{"compound": "Pb7SSe4Te2", "space_group": "C2/m", "system": "neutral H interstitial, 42-atom cell", "method": "HSE06", "computed widest gap near the Fermi level [eV]": 0.814, "computed gap between filled and empty levels [eV]": 0.000}